First-principles data

Formula; Symmetry; System; Functional; Remark; Result
amorphous Ga-Zn oxide (Ga:Zn = 5:1); -; "O atom (neighbours Ga at 1.83 Å (which has 4 O), Zn at 1.91 Å (3 O), Ga at 1.99 Å (5 O); 2.87 Å from the defect) at an O vacancy holding one H (charge +1; as H on metal; the missing O was bonded to 2 Ga and 1 Zn; nearest metals Ga at 2.0 Å, Ga at 2.0 Å, Zn at 2.6 Å, Ga at 3.1 Å and Ga at 3.3 Å)"; LAK ΔSCF on r2SCAN geometries; "not checked against measurements; a learned potential made the glass; without the cell's charged background, about 0.2 eV higher per unit of positive charge"; core-level O 1s binding-energy shift (relative to its element's mean in the defect-free film) 0.22 eV
antipolar orthorhombic (Pbca) HfO2 with Nd on 6.25% of the cation sites and compensating vacancies on 1.56% of the O sites; -; clamped to the polar phase's (111) plane at -2% biaxial strain, in its own lowest orientation, one quasi-random Hf30Nd2O63 cell; r²SCAN; not checked against measurements; "shortest edge of the pseudocubic cell 4.995 Å; middle edge of the pseudocubic cell 5.062 Å; longest edge of the pseudocubic cell 5.222 Å"
rupture of the Si–O linkage of Si(OSiH3)3-OSiH3 (a molecular model of SiO2) in water on attack by HO2⁻ (whose O–O linkage stays intact); -; microsolvated by 3 extra waters, 1 mol/L etchant, associative route; ωB97M-V/SMD//B3LYP-D4; "this method missed its lab check; the change with temperature is unreliable"; "Gibbs energy barrier at 80 °C (largest rise from the reactants or any minimum reached first) 68.9 kJ/mol; log10 of the Eyring rate per bond in s⁻¹ (80 °C, 1 mol/L of etchant) 2.7"
CH3CH* → CH2CH* + H* on Al/Cu-terminated η2-CuAl(001) (axes b < c < a); -; -; r2SCAN+rVV10//rev-vdW-DF2; the same calculation in rev-vdW-DF2 missed its lab check; activation barrier from the adsorbed reactant 1.19 eV
hydroxylated α-cristobalite SiO2(101) (single silanols, 4.9 OH/nm²); -; "reaction O-InMe2* + H2Se → O-InMe(SeH)* + CH4 (co-reactant's ligand exchange; following O-H* + InMe3 → O-InMe2* + CH4; the grafted In is bonded to one O and one OH of the surface), cell area 1.63 nm²"; r2SCAN+rVV10; -; "In-Se distance at the transition state (a bond that the reaction forms) 2.73 Å; H-O distance at the transition state (a bond that the reaction forms) 1.05 Å; H-C distance at the transition state (a bond that the reaction forms) 1.57 Å; Se-H distance at the transition state (a bond that the reaction breaks) 2.07 Å; O-H distance at the transition state (a bond that the reaction breaks) 1.11 Å; In-C distance at the transition state (a bond that the reaction breaks) 2.30 Å"
Cu(Me-amd)(g) + NH2(g) → Cu(CH3NC(CH2)NCH3)(g) + NH3(g); -; Me-amd: N,N'-dimethylacetamidinate; ωB97X-D3(BJ); -; "Hirshfeld charge on the Cu in the first product 0.38 e; N-H distance (new bond in the second product) 1.01 Å; N-H Mayer bond order (new bond in the second product) 1.00; Hirshfeld charge on the N in the second product -0.33 e"
amorphous In-Zn-O with In:Zn = 1:1; -; Zn atom (bonded to 4 O at 1.95 to 2.00 Å) (the lower in coupling of 2 such), sample 7, generated by quenching, no defect introduced; r2SCAN with semicore states; "such values missed their lab check; a learned potential made the glass"; quadrupole coupling C_Q of ⁶⁷Zn -9.8 MHz
balanced reaction WCl6(g) + 3 CH3CH2OH(g) ⟶ W(s) + 6 HCl(g) + 3 CH3CHO(g); -; -; r2SCAN+rVV10//rev-vdW-DF2; this method missed its lab check, putting depositions too far uphill; "electronic reaction energy 4.23 eV; reaction free energy with each gas at 1 bar (200 °C) -0.07 eV; reaction free energy with each gas at 1 bar (300 °C) -0.80 eV; reaction free energy with each gas at 1 bar (400 °C) -1.53 eV"
reaction 3 Al(CH3CH(CH2)CH3)3(g) + 1/3 [CuCl]3(g) → CuAl2(s) + Al(CH3CH(CH2)CH3)2Cl(g) + 7 CH3C(CH2)CH3(g) + 7/2 H2(g); -; -; CCSD(T) with measured sublimation enthalpies and rev-vdW-DF2's formation energy of the solid; -; reaction enthalpy at 298 K 2.80 eV
dissociation of adsorbed cyclo[CH(SiH3)CHCHCHCH] into adsorbed cyclo[CH(SiH2)CHCHCHCH] and adsorbed H on the Mo/Si-terminated tetragonal MoSi2(110) slab; -; -; harmonic transition-state theory on r2SCAN+rVV10//rev-vdW-DF2; "the same calculation in rev-vdW-DF2 missed its lab check on barriers; an earlier saddle may be higher"; "log10 of the forward rate constant in s⁻¹ (200 °C) 11.1; log10 of the forward rate constant in s⁻¹ (300 °C) 11.7; log10 of the forward rate constant in s⁻¹ (400 °C) 12.0; log10 of the backward rate constant in s⁻¹ (300 °C, per site at unit coverages) 10.5; log10 of the reaction probability per collision from the gas (300 °C) 0.0"
pristine Mo(110); -; "band of the in-plane vibration of H bonded to three Mo (mixed with the up-and-down vibration of H bonded to three Mo; 2 modes per cell) at the reacting site before the step Me* + H* → CH4 (earlier: CH4 dissociates at a bond to H), 1.1 nm² surface cell"; r2SCAN+rVV10; not checked against measurements; infrared intensity (per cell, field normal to the surface) 0.6 km/mol
a single Mo adatom on Al(111) with Ga in a quarter of its top layer; -; -; PBEsol; "not checked against measurements; the adatom is metastable, as it's lower once it enters or rearranges the surface; functionals disagree on its spin; the added element's arrangement is assumed"; "hopping diffusion barrier in the easiest direction 0.442 eV; barrier for exchange with a surface atom 0.034 eV"
WF6* → WF5* + F* step on Si-terminated t-WSi2(112) at a N(CH3)2 precoverage of 3.2 nm⁻²; -; supercell area of 1.24 nm²; RPBE//rev-vdW-DF2; any barrier to entering the layer is left out; energy of the transition state relative to the gas-phase reactant 0.69 eV
hafnium nitride; Fm-3m; Cl bound to the Hf vacancy; RPBE on rescaled r2SCAN geometries; "not checked against measurements; the small cell strains the interstitial, raising its energy"; "log10 of the vacancies per host atom needed to trap half of the Cl (100 °C) -48.6; log10 of the vacancies per host atom needed to trap half of the Cl (400 °C) -27.2; log10 of the vacancies per host atom needed to trap half of the Cl (800 °C) -17.2"
silicon-rich hydrogenated amorphous silicon nitride (SiN:H) with 13% H (modelled as Si52N56H16); -; reaction Si-H + HCl → Si-Cl + H2 of one molecule with one Si-H bond, lowest found in a search over such bonds; rev-vdW-DF2 on r2SCAN+rVV10 geometries; "the same calculation in r2SCAN+rVV10 missed its lab check on reaction energies; the glass is a bond-switching model"; reaction energy (from the free gas and the empty glass, with the by-product removed to the gas, negative if favourable) -1.27 eV
loss of one Cl atom from adsorbed RuCl4 to the Ru(0001) surface, leaving RuCl3* and Cl*, at a C2H5 precoverage of 4.9 per nm²; -; supercell area of 1.02 nm²; rev-vdW-DF2; "this method missed its lab check on clean surfaces' barriers; the layer has a lower arrangement that the search missed; the barrier may be too high, as the path starts above the reactants' lowest state; the layer rearranges into a higher form than its reference, and a lower one may exist; the search may have missed a lower arrangement of the layer; any barrier to entering the layer is left out"; energy of the transition state relative to the gas-phase reactant -3.36 eV
amorphous Ta2O5; -; reaction Ta-O + H2S → Ta-SH + H-O of one molecule with one Ta-O bond, at one 2.02 Å bond picked as typical, with the attacked Ta bonded to 6 O, and the leaving O to 2 Ta at an angle of 167° to the bond, with the molecule beside it, before it reacts; r2SCAN+rVV10; "a learned potential made the glass; other bonds change too"; "distance from the attacked Ta to the leaving O 2.01 Å; distance from the attacked Ta to the molecule's S 3.55 Å; distance from the molecule's S to the transferred H 1.34 Å; distance from the leaving O to the transferred H 3.14 Å"
aluminum nitride; -; complex of a boron-on-aluminum substitution and a carbon-on-nitrogen substitution, charge +2, spin 1/2, about Cs symmetry, nucleus: Al with 3 N at 1.85 to 1.89 Å and 1 C at 2.33 Å, 2.33 Å from the atom with the most spin, mean of 2 alike; HSE06; the isotropic part lacks core polarization; "principal ²⁷Al hyperfine value (smallest in size) 9.00 MHz; principal ²⁷Al hyperfine value (middle in size) 9.61 MHz; principal ²⁷Al hyperfine value (largest in size) 31.4 MHz"
erbium-doped ZrO2 in the polar Pca2_1 phase, Er on 6.25% of cation sites with compensating V_O on 1.56% of O sites; -; (001) film with εxx = εyy = -2% in the film plane, one Zr30Er2O63 SQS supercell, homogeneous reversal via space group Pbcm, O atoms traversing the cation planes; PBEsol; not checked against measurements; "switching barrier 121.6 meV per formula unit; energy of the reversed state relative to the start, with the dopants left in place 1.8 meV per formula unit; spontaneous polarization (half the charge switched along c) 65.8 μC/cm²"
ordered Mg0.75Cd0.25Te; P-43m; sodium-on-cadmium substitution, atomically ordered alloy; r2SCAN+rVV10 with HSE06 band edges; "a further charge may be stable; this method missed its lab check"; "highest stable charge 0.00 e; lowest stable charge -1 e"
clean iridium (111) surface; -; ordered monolayer of the thiol C6H6S (R-SH → RS* + ½ H2, R = phenyl); BEEF-vdW on rev-vdW-DF2 geometries; "not checked against measurements; a thicker slab probably binds a little more strongly; a small difference, which magnifies errors"; "reaction energy per added molecule (on going from 3.93 to 4.49 per nm², negative if favourable) 0.4 eV; reaction energy per added molecule (on going from 4.49 to 5.24 per nm², negative if favourable) 0.3 eV"
BaF2(111); -; ligand transfer F* + BCl3 → Cl* + BFCl2, which hands Cl to a top Ba atom (originally bonded to 7 F), 1.48 nm² supercell; r2SCAN+rVV10; -; "zero-point correction to the adsorption energy before reaction 0.03 eV; zero-point correction to the reaction energy (from the separated reactants to the separated products) 0.03 eV"
ordered Ga0.75Al0.25P; P-43m; silicon-on-phosphorus substitution, atomically ordered alloy; DD-RSH-CAM; "not converged with the cell's size; this method missed its lab check on levels"; "zero phonon line (electron capture at charge 0) 2.04 eV; relaxation energy (electron capture at charge 0) 0.29 eV; mean phonon energy (electron capture at charge 0) 42 meV; lower bound on the Huang Rhys factor (electron capture at charge 0) 6.9; classical barrier to nonradiative capture (electron capture at charge 0) 2.63 eV; emission peak if radiative (electron capture at charge 0) 1.75 eV"
3C-silicon carbide; -; cobalt-on-carbon substitution, +2 charge state, spin 1/2, Co relaxed to an interstitial-like position next to its vacated site, excluding scattering by free carriers; PBEsol (partly with r2SCAN force constants) + T-matrix and Boltzmann transport; "the same calculation in r2SCAN missed its lab check on dopants that give free carriers; the defect's scattering is probably a little low; leaves out scattering by the defect's spin or reorientation; may not be converged in the phonon mesh; from a small supercell, whose images affect the defect strongly; the force constants are rough; sensitive to a small gap between the defect's levels"; "lattice thermal conductivity at 300 K (1e17 defects/cm³) 479 W/(m K); lattice thermal conductivity at 300 K (1e18 defects/cm³) 449 W/(m K); lattice thermal conductivity at 300 K (1e19 defects/cm³) 323 W/(m K); lattice thermal conductivity at 300 K (1e20 defects/cm³) 151 W/(m K)"
amorphous In-Ga-Zn oxide (In:Ga:Zn = 2:1:3); -; "Ga atom (bonded to 4 O; to 5 O without the defect; 2.48 Å from the defect) at an O vacancy (charge +2; the missing O was bonded to 2 Ga and 1 Zn; nearest metals Ga at 1.4 Å, Zn at 2.2 Å, Ga at 2.5 Å, Zn at 2.7 Å and Zn at 2.8 Å)"; LAK on r2SCAN geometries; "such values missed their lab check; a learned potential made the glass; includes a lasting rearrangement of the glass"; quadrupole coupling C_Q of ⁷¹Ga 18.5 MHz
ordered Hf0.5Zr0.5O2; Cmmm; strontium-on-hafnium substitution; r²SCAN; -; Bader charge of the Sr atom (defect charge -2) 1.59 e
zinc-blende InP; F-43m; P on In's site next to P on In's site, charge +1, spin 1/2, about C1 symmetry, nucleus: P with 3 P at 2.18 to 2.26 Å, part of the defect, 2.63 Å from the atom with the most spin; r2SCAN on HSE06 geometries; "this charge is never the stable one; the isotropic part lacks core polarization"; "isotropic ³¹P hyperfine coupling a 1731 MHz; axial ³¹P hyperfine coupling b (A∥ = a + 2b) 62.2 MHz"
zinc telluride; -; complex of an aluminum-on-zinc substitution and an interstitial hydrogen atom, ground-state structure at each charge state q; HSE06; "the pair may not be bound; it may have changed its form; not checked against measurements"; transition level above the valence band top at -2% biaxial strain in the (001) plane in the most favourable orientation (+2/0) 0.379 eV
a free-standing (100) film of 6 cation layers cut from rutile (P42/mnm) SnO2; -; 2×1 cell, with 1 × (O added as a peroxide) on each face per 30 Å² cell; one-shot HSE06 on r2SCAN+rVV10 orbitals and geometries; "not checked against measurements; the k-mesh can miss a band edge"; "ionisation energy (mean of both faces) 8.98 eV; electron affinity (mean of both faces) 6.83 eV; calculated band gap (counting any surface states) 2.1 eV"
titanium disilicide; Fddd; randomly distributed substitutional In on Si sites, Si-site fraction 18%, overall site fraction 11.9/100, no phonons, direction-averaged; PBEsol + Kubo-Greenwood; -; "residual resistivity 56.2 μΩ cm; residual resistivity per defect concentration 4.7 μΩ cm per % of sites"
amorphous indium gallium zinc oxide with an atomic ratio of In:Ga:Zn = 1:3:6; -; "O atom (bonded to 1 In and 3 Zn; 2.79 Å from the defect) at an O vacancy with one H 4.0 Å away (charge -1; as H on metal; the missing O was bonded to 2 Ga and 2 Zn; the metals nearest to the vacant site are Ga at 1.3 Å, Zn at 1.8 Å, Zn at 2.0 Å, Zn at 3.1 Å and Ga at 3.6 Å)"; r²SCAN; "such values missed their lab check; a learned potential made the glass; metals trap two of the electrons, and in HSE06 such forms are almost never as stable as charge +1; includes a lasting rearrangement of the glass"; "quadrupole coupling C_Q of ¹⁷O 3.73 MHz; field-gradient asymmetry η 0.15"
gas-phase addition reaction of VOCl3 with HI giving V(OH)Cl3I; -; -; ωB97X-D3(BJ); -; "reaction entropy at 298 K and 1 bar -141.0 J/(mol K); zero-point contribution to the reaction enthalpy 14.2 kJ/mol"